DFT results

| Compound | Symmetry | Functional | Density [g/cc] | Signed distance to the hull of all other phases (positive above) [meV per atom] | Cohesive energy [eV per atom] | DOS at the Fermi level [per eV per atom] |
|---|---|---|---|---|---|---|
| SnIr2O6 | R-3m | r²SCAN+rVV10 | 9.23 | 296 | 4.99 | 0.41 |